RPBE run on hexagonal Co (P63/mmc, no. 194), O_i diffusion, ferromagnetic, at the highest saddle for diffusion in three dimensions, O next to 4 Co finished: closest O-Co contact = 1.80 Å, shortest distance from O to any Co site of the undistorted host lattice = 1.42 Å, jump length of O = 1.53 Å